[r2SCAN] tetragonal InPt₈ (space group I4/mmm, tetragonal): V/N = 15.7 Å³/atom